Calculated properties

DFT (r2SCAN) predicts that a (103)-oriented MgAl2GeAs4 surface (No. 121) has an E_surf of 0.81 J/m². r2SCAN+rVV10 gives a (100)-oriented Cs2AgNdCl6 surface (No. 225) an E_surf of 0.30 J/m².